Computed values

| Crystal | Symmetry | Case | Functional | Result |
|---|---|---|---|---|
| tetragonal NiCu8 intermetallic | I4/mmm | - | GGA-PBEsol | unit cell dimension a 7.521 angstrom; lattice parameter c 3.556 angstrom |
| orthorhombic lead tin telluride PbSn3Te4 | Cmmm | Cl on the Te site (Cl_Te) (next to 2 Pb and 4 Sn), 1/16 substitution | r²SCAN | unit cell dimension a 9.041 angstrom; lattice constant b 12.83 angstrom; lattice parameter c 4.535 angstrom; mean dopant–neighbour distance over the 6 closest atoms 3.229 angstrom; ΔV_atom/V_atom -0.298 % |
| Ag4HgGe2S7 | Cc | Ga substituting for Ge (site 1 of 2), 1 in 4 | r²SCAN | unit cell dimension a 17.63 angstrom; lattice constant b 6.822 angstrom; lattice parameter c 10.58 angstrom; mean dopant–neighbour distance over the 4 closest atoms 2.283 angstrom; ΔV_atom/V_atom 0.113 % |
| 1T-titanium ditelluride | - | Al on the Ti site (Al_Ti), 1/9 substitution | r²SCAN+D3(BJ) | unit cell dimension a 3.806 angstrom; lattice parameter c 6.520 angstrom; mean dopant–neighbour distance over the 6 closest atoms 2.763 angstrom; ΔV_atom/V_atom 0.924 % |
| monoclinic Al3GaP2Sb2 | Cm | Sn on the Sb site (Sn_Sb) (site 2 of 2), 1/12 substitution | r²SCAN | unit cell dimension a 13.63 angstrom; lattice constant b 4.065 angstrom; lattice parameter c 7.177 angstrom; mean dopant–neighbour distance over the 4 closest atoms 2.635 angstrom; ΔV_atom/V_atom -0.058 % |
| Au3Ag2 | I4/mmm | - | r²SCAN | unit cell dimension a 2.910 angstrom; lattice parameter c 20.57 angstrom |
| CdHgS2 | P3m1 | I substituting for S (next to 4 Cd), 1 in 16 | r²SCAN | unit cell dimension a 4.226 angstrom; lattice parameter c 13.79 angstrom; mean dopant–neighbour distance over the 4 closest atoms 2.978 angstrom; ΔV_atom/V_atom 3.595 % |
| Ti2RhNiSb2 | R3m | Ga substituting for Sb (next to 3 Ni, 1 Rh and 6 Ti), 1 in 8 | r²SCAN | unit cell dimension a 4.221 angstrom; lattice parameter c 20.83 angstrom; mean dopant–neighbour distance over the 10 closest atoms 2.756 angstrom; ΔV_atom/V_atom -1.513 % |
| Pd3ZnO6 | Cmmm | - | r²SCAN | unit cell dimension a 7.118 angstrom; lattice constant b 9.903 angstrom; lattice parameter c 3.113 angstrom |
| tetragonal lead tin selenide PbSnSe2 | P4/nmm | Cl on the Se site (Cl_Se) (next to 1 Pb and 5 Sn), 25% Cl substitution | GGA-PBEsol | unit cell dimension a 4.290 angstrom; lattice parameter c 12.12 angstrom; mean dopant–neighbour distance over the 6 closest atoms 3.060 angstrom; ΔV_atom/V_atom 2.231 % |
| tetragonal Au2Ag3 intermetallic | I4/mmm | Ni on the Ag site (Ni_Ag) (next to 4 Ag and 8 Au), 1/15 substitution | r²SCAN | unit cell dimension a 2.880 angstrom; lattice parameter c 20.58 angstrom; mean dopant–neighbour distance over the 12 closest atoms 2.835 angstrom; ΔV_atom/V_atom -1.502 % |
| trigonal titanium molybdenum aluminum nitride Ti5Mo3Al4N4 | P3m1 | Ga on the Al site (Ga_Al) (site 3 of 4), 25% Ga substitution | r²SCAN | unit cell dimension a 2.984 angstrom; lattice parameter c 26.95 angstrom; mean dopant–neighbour distance over the 12 closest atoms 2.866 angstrom; ΔV_atom/V_atom 0.096 % |